Calculations on tetragonal In2Al3P5 (indium aluminum phosphide) (I-4m2) (under 2 GPa) with HSE06 yield a softest optical mode frequency at q = 0 (negative if unstable) of 60.77 cm-1.
With PBEsol, we obtain for tetragonal ScInN2 (scandium indium nitride) (I41/amd) a compression modulus of 194 GPa.
With PBEsol, we obtain for SrCuFeB2 (I-4m2) a softest optical mode frequency at q = 0 (negative if unstable) of 120.8 cm-1.
With r2SCAN+D4, we obtain for hexagonal H1 Lu1 Se1 (P-6m2) an average high-frequency dielectric constant of 8.248 and a n_∞ (orientational average) of 2.872.
Calculations on Sr5MgS6 (C2/m) (-2.4% uniaxial strain along [010]) with LDA yield a calculated direct gap E_g,dir of 2.750 eV.
With LDA, we obtain for tetragonal Se1 Si2 Te1 Zr2 (P4mm) (under biaxial strain of -2% in the (110) plane) a DOS near E_F (about ±0.2 eV) of 0.136 states/eV per atom.
With PBEsol, we obtain for triclinic As2 Nb1 P2 Ta1 (P-1) a transverse wave speed c_T in a polycrystalline solid of 3.591 km s⁻¹ and a θ_D from elastic constants of 462.8 K.
With PBEsol, we obtain for tetragonal Zr-Pd-Ag compound Zr2Pd3Ag (P4mm) a ρλ perpendicular to the c-axis of 15.52 10⁻¹⁶ Ω m², an out-of-plane (c-axis) ρλ product of 28.07 10⁻¹⁶ Ω m², a polycrystalline Poisson's ratio ν (Hill average) of 0.337, a longitudinal wave velocity of the polycrystalline aggregate of 4.918 km s⁻¹, a transverse wave speed c_T in a polycrystalline solid of 2.437 km s⁻¹ and a θ_D from elastic constants of 315.9 K.